IrMn$_3$Hf$_2$ (R-3m), (11-20) in-plane biaxial strain of -3% by AM05 (remark: not the ground state) -> computed VBM–CBM gap 0.00 eV
In$_3$TlH$_4$O$_4$ (P1) by HSE06+D3(BJ) -> computed VBM–CBM gap 0.92 eV
Ti3Ru (Fm-3m) by HSE12s -> computed VBM–CBM gap 0.00 eV
ordered Sc$_{0.25}$In$_{0.25}$Al$_{0.5}$N (P2/m) by HSE06 -> computed VBM–CBM gap 3.08 eV